Simulation summary

one additional S atom incorporated in an amorphous MoN matrix, one cell, rate-limiting saddle of the minimum-barrier percolation path, N at 1.91 Å, Mo at 2.31, 2.33, 2.33, 2.61 and 2.90 Å, without ZPE correction | RPBE on rescaled r2SCAN geometries (remark: not checked against measurements; for H in metallic glasses such barriers are mostly above the measured ones; a learned potential made the glass) | E_a per atom for permeation from triplet S₂(g): 2.54 eV